r2SCAN+rVV10 gives As2 Ca1 Cd1 Rb2 (space group No. 115) a mean electron mass of 0.15 electron masses.
r²SCAN predicts that Ca1 Mg1 Np2 O8 (space group No. 65) has a mean electron mass of 5.20 electron masses.